{"compound": "LiAgSe", "space_group": "Cmme", "method": "r2SCAN-L", "electron effective mass m* [mₑ]": 0.37}
{"compound": "Ba2CdSe2F2", "space_group": "P-4m2", "method": "HSE06", "calculated band-gap energy [eV]": 2.90}
{"compound": "Sn2PbSi5", "space_group": "P-42m", "system": "-2.25% uniaxial strain along [001], other dimensions held", "method": "r2SCAN+SOC", "energy relative to the unstrained structure [meV per atom]": 4.494, "uniaxial stress σ (positive in tension) [GPa]": -2.500}
{"compound": "D03 Fe3Ge", "system": "(110) plane strained biaxially by +3%", "method": "r2SCAN", "calculated band-gap energy [eV]": 0.00}
{"compound": "SrAuZn3", "space_group": "I4mm", "method": "PBEsol", "C33 [GPa]": 91.90, "C44 [GPa]": 27.13, "ħω_p (directional average) [eV]": 5.923, "basal-plane Drude plasma energy ħω_p [eV]": 6.335, "c-axis Drude plasma frequency [eV]": 4.998, "product of resistivity and electron mean free path, averaged over directions [10⁻¹⁶ Ω m²]": 10.91}
{"compound": "Cd2Si2PSb3", "space_group": "C2", "method": "r2SCAN", "remark": "without LO-TO splitting", "highest optical phonon frequency at Γ [cm⁻¹]": 428}
{"compound": "K4Li4SeS3", "space_group": "I4mm", "method": "PBEsol", "electron effective mass m* [mₑ]": 0.32}
{"compound": "Ru3Sb", "space_group": "P6_3/mmc", "method": "PBEsol", "C33 [GPa]": 425.5, "C44 [GPa]": 17.38, "Poisson's ratio (Voigt–Reuss–Hill average)": 0.443, "longitudinal acoustic velocity (polycrystalline average) [km/s]": 5.013, "aggregate shear-wave velocity VS [km/s]": 1.606, "ΘD (elastic) [K]": 221.4}
{"compound": "Na3SeO4H", "space_group": "P-43m", "method": "PBEsol", "lowest optical phonon frequency at Γ (imaginary shown as negative) [cm⁻¹]": 127.4, "average electronic part of the relative permittivity": 3.064, "mean long-wavelength refractive index": 1.750, "birefringence Δn (ne − no)": 0.000}
{"compound": "SrI2", "space_group": "R-3m", "method": "rev-vdW-DF2", "remark": "without LO-TO splitting", "highest optical phonon frequency at Γ [cm⁻¹]": 134}
{"compound": "CdAlBiTe", "space_group": "R3m", "method": "HSE06", "calculated band-gap energy [eV]": 0.58}
{"compound": "In2S3", "space_group": "C2/m", "lab value": "In2S3 (β, tetragonal, spinel type, I41/amd): smallest direct gap = 2.03 eV", "method": "HLE17", "calculated minimum direct band gap [eV]": 1.261}
{"compound": "Pd3Zn", "space_group": "Pm-3m", "method": "r2SCAN", "remark": "doubtful", "electronic density of states near the Fermi level (within about 0.2 eV) [states/eV per atom]": 0.987}
{"compound": "TiRuAl2", "space_group": "F-43m", "method": "PET-OMAD-S (machine-learned potential)", "heat of formation [eV per atom]": -0.53}
{"compound": "Cr2Ni3Pt3", "space_group": "Fmmm", "method": "PBEsol", "calculated band-gap energy [eV]": 0.00}
{"compound": "RuSi2", "space_group": "P4/mmm", "lab value": "RuSi2 (phase not stated): formation enthalpy = -16 kcal/mol (298 K)", "method": "PBEsol", "heat of formation [eV per atom]": -0.49}